Simulation summary

We ran DFT-PBEsol on CaZnAsF (P4/nmm, No. 129) (remark: doubtful) and found that its m_h* (harmonic average over directions) is 0.343 m_0, its Poisson's ratio (Voigt–Reuss–Hill average) is 0.281, its polycrystalline transverse sound velocity is 2.616 km s⁻¹ and its θ_D from the mean sound velocity is 337.6 K.